HSE06 ΔSCF on r²SCAN+rVV10 geometries run on hydroxylated wurtzite ZnO(0001) (5.6 bridging OH/nm²), surface Zn atom (bonded to 4 O; 1.2 Å below the adsorbate-free surface's top heavy atom; one of 3 alike) beside reacted SiHCl3 (split into Cl2HSi (on O) and Cl (on Zn)), adsorbed at an areal density of 0.92/nm² (remark: its lab check passed, but had no case like this; the slab has an unscreened polarization field; the slab's own field lowers the top's lines by roughly 0.2 eV against the substrate's; its calibration, in a metal, may not carry over; other products may be lower) finished: binding energy E_b of the zinc 2p3/2 level with respect to the vacuum level of the surface without adsorbates (calibrated to one measured line) = 1024.66 eV